Formula, Space group, System, Method, Remark, Result
MAX-phase Mo₂GaC, -, +1% biaxial strain in the (0001) plane, MACE-MPA-0 (machine-learned potential), -, ΔE vs. the undeformed cell 2.003 meV atom⁻¹; avg. in-plane stress (+ = tension) 2.390 GPa
monoclinic Au₃CuAg₂, C2/m, -, rev-vdW-DF2, -, density of states within about 0.2 eV of the Fermi energy 0.262 states/eV per atom
stannite Cu₂CdSnS₄, -, +1.2% uniaxial strain along [100], PBEsol, without LO-TO splitting, highest-frequency Γ mode without LO–TO splitting 338 1/cm
cubic LaCd₂, Fd-3m, -, r2SCAN, -, crystal density 7.729 g/cm3; mean distance to the closest neighbouring atom 3.197 Å; length of lattice vector a 8.551 Å; Cd-site bond length averaged over the 6 nearest neighbours 3.023 Å
monoclinic GeSe₂O₆, P2₁/c, +1% biaxial strain in the (100) plane, PBEsol, -, ΔE vs. the undeformed cell 0.586 meV atom⁻¹; avg. in-plane stress (+ = tension) 0.669 GPa
rock salt TaC, -, -0.5% biaxial strain in the (110) plane, HSE06, without LO-TO splitting, highest-frequency Γ mode without LO–TO splitting 588 1/cm
ZnHfF6, Fm-3m, -, HSE06, -, formation energy -3.47 eV atom⁻¹
cubic Mg₃HgS₄, P-43m, -, r2SCAN, -, mean atomic volume 23.4 Å^3/atom
tetragonal Y₂ScInN₄, I4/mmm, at 6 GPa, PET-OMAD-S (machine-learned potential), -, mean atomic volume 12.7 Å^3/atom
zinc blende BeSe, F-43m, -, r²SCAN+rVV10, -, formation energy -0.94 eV atom⁻¹
tetragonal Rb₃KS₂, P-4m2, -, BLYP, -, formation energy -1.13 eV atom⁻¹
cubic LaIr₂, Fd-3m, -, MACE-MPA-0 (machine-learned potential), -, lowest zone-centre optic mode frequency (negative when imaginary) 69.67 1/cm